At the optB88-vdW level, Co10CuPd in P-6m2 shows a theoretical band gap of 0.00 eV.
According to HSE, MgHg2STe2 in Cm has a theoretical band gap of 0.85 eV.
At the AM05 level, NaCuSe in Cmme (-1% equibiaxial strain in (001)) shows a theoretical band gap of 1.77 eV.
At the LDA level, NaBeAs in P63/mmc shows a theoretical band gap of 1.20 eV.
According to HSE, Ag2CuAu2 in I4mm (on the lattice of Ag2CuIn2) has a theoretical band gap of 0.00 eV.
According to HSE, CdGaSbS in R3m (+3% biaxial strain in the (11-20) plane, other dimensions held) has a theoretical band gap of 0.50 eV.
According to HISS, C2As2F12N2Te4 in P21/c (at 1 GPa) has a theoretical band gap of 2.11 eV.
At the rev-vdW-DF2 level, ZrV2SeS5 in Cm shows a theoretical band gap of 0.00 eV.